According to HSE06 on r2SCAN+rVV10 geometries, a SnS₂ monolayer on a polar single-layer CuGaP₂Se₆ substrate (commensurate √3×√3/1×1 stack, 30° relative rotation, matching strain applied to the polar layer, its dipole moment directed away from SnS₂, which faces its copper-free side) (remark: not checked against measurements) has a valence band offset (SnS2's edge minus the polar layer's) of -0.993 eV, a valence band edge of SnS2 relative to the vacuum below the polar layer of -7.024 eV, a conduction band offset (SnS2's edge minus the polar layer's) of -0.306 eV and a conduction band edge of SnS2 relative to the vacuum below the polar layer of -4.518 eV. According to HSE06 on r2SCAN+rVV10 geometries, a ZrSe₂ monolayer on a polar single-layer CuBiP₂Se₆ substrate (√3×√3 overlayer rotated by 30° on a 1×1 polar layer strained to match it, the polar layer's out-of-plane polarization pointing into ZrSe₂, which sits on the side holding the Cu) (remark: not checked against measurements) has a valence band offset (ZrSe2's edge minus the polar layer's) of -0.101 eV, a valence band edge of ZrSe2 relative to the vacuum below the polar layer of -6.409 eV, a conduction band offset (ZrSe2's edge minus the polar layer's) of -1.094 eV and a conduction band edge of ZrSe2 relative to the vacuum below the polar layer of -5.217 eV. At the rev-vdW-DF2 with spin-orbit coupling level, single-layer SnS₂ stacked on polar single-layer Al₂Se₃ with the α-In₂Se₃ structure (commensurate 1×1 on 1×1 cell with the polar layer strained, its dipole moment away from SnS₂, contact on its octahedrally coordinated side) (remark: not checked against measurements) shows a valence band offset (SnS2's edge minus the polar layer's) of -0.510 eV, a valence band edge of SnS2 relative to the vacuum below the polar layer of -5.046 eV, a conduction band offset (SnS2's edge minus the polar layer's) of -0.457 eV and a conduction band edge of SnS2 relative to the vacuum below the polar layer of -3.550 eV.